Computed values

Measurements on undoped Ga2Se3 (β, Cc) find a band gap of 1.98 eV (300 K, indirect, optical absorption).
Task: estimate the HSE06 hybrid DFT result for substitutional cadmium on the gallium site (Cd$_{\mathrm{Ga}}$) (site 2 of 2) in β-gallium sesquiselenide (on 1 of 20 sublattice sites).
Answer: theoretical maximum gap around the Fermi energy 1.579 eV, M$_{tot}$ per cell 1 μ_B and largest on-site spin moment 0.324 μ_B